Calculated properties

rhombohedral GeSb2Te4 (R3m, #160) by r2SCAN+rVV10 -> cell length a 4.248 Å, lattice parameter c 42.01 Å, density 6.272 g/cm³, average distance from each atom to its closest neighbor 2.970 Å, average interlayer spacing 14.00 Å; vs experiment: GeSb2Te4 (stable, layered, R-3m): density = 6.467 g/cm³ (calculated from lattice parameters)